Simulation summary

ScHfRhPt in F-43m by DFT-PBEsol -> volume 17.1 Å³/atom
Rb2TiOCl4 in P4mm by r²SCAN+rVV10 (remark: without LO-TO splitting) -> highest zone-center phonon frequency 783 cm-1
SbBr3 in R-3c by r²SCAN+rVV10, calibrated -> isomer shift of ¹²¹Sb -9.28 mm/s
Y8C3I9 in C2/m by r²SCAN+rVV10 -> highest plasma frequency 2.16 eV, ratio of the highest to the middle plasma frequency 2.7
CsIn3GaAs2 in Imm2 by DFT-r2SCAN -> density 5.21 g/cm³, energy above competing phases 90 meV/atom, states at Fermi level 0.36 per eV per atom
cobalt trifluoride in C2/c by r²SCAN+U -> largest atomic moment 3.11 μB, magnetisation 0.00 T, lead of parallel spins over the best other order -130 meV per magnetic atom; vs observed: CoF3 (R-3c): ordered moment = 4.4 μB (for Co, 4.2 K)
CsLu(CO3)2 in P-4m2 by DFT-HSE06 -> formation energy -2.19 eV/atom
iron arsenic sulfide in P21/c by DFT-r2SCAN -> electronic permittivity 21.07, lowest optical vibration 149 cm⁻¹, highest vibration at Γ, with the longitudinal shift 483 cm⁻¹, largest principal refractive index 4.65, mean Born charge of Fe -5.55 e